Simulation summary

elemental ruthenium [P6$_3$/mmc], free-standing (0001) nanofilm (thickness 1.07 nm), thickness: 5 atomic layers, adsorbate: N (ordered, top side only), coverage: 7.9 atoms/nm² / RPBE on rescaled r2SCAN geometries (remark: not checked against measurements) / E$_{ads}$ per N atom (vs. ½ N$_2$, negative = exothermic, ZPE excluded): -0.34 eV